Computed values

Q: What does PBEsol+SOC give for trigonal TiTaGaC (P-3m1, trigonal)?
A: The density of states within about 0.2 eV of the Fermi energy is 0.307 states/eV per atom.